First-principles data

compound & system & functional & remark & breaking Cl-H bond distance at the TS [Å] & rigid-slab imaginary frequency at the first-order saddle point, given as a positive number [cm⁻¹] & net charge on the adsorbate at the saddle point (Bader partitioning) [e] & zero-point energy correction to the forward activation energy [eV] \\
\hline
the reaction HCl* → Cl* + H* on Si-terminated NiSi2(111) precovered with 9.5 Cl per nm² & 1.15 nm² cell & rev-vdW-DF2 & the surface itself rearranges; the layer rearranges into a higher form than its reference, and a lower one may exist & 1.48 & 719 & -0.15 & -0.08 \\